| compound | case | functional | remark | net areal density of Mo atoms added per cycle at 200 °C [atoms/nm²] |
|---|---|---|---|---|
| thermal atomic layer deposition of Mo on Mo(110) using Mo(C₆H₆)(CO)₃ and 1,3-cyclohexadiene | doses: 10 Pa for 2 s then 100 Pa for 10 s, with 5 s purges, chd: 1,3-cyclohexadiene | a mean-field microkinetic model on optB88-vdW//rev-vdW-DF2 (worse than guessing on published processes) | this model missed its lab check; the model has no sink for the precursor's carbon, so any that stays limits growth; self-limited growth, with solid C favoured | 0.17 |